Simulation summary

crystal & space group & method & result \\
\hline
Mg$_{2}$SeS & Pna2$_{1}$, #33 & HSE06 & ε$_{∞}$ 3.98; min. optical phonon freq. (Γ point) 67 1/cm; maximum zone-center phonon frequency with LO-TO splitting 401 1/cm \\
HfSeS & P3m1 & HSE06+D3 & mean atomic volume 22 A^3/atom \\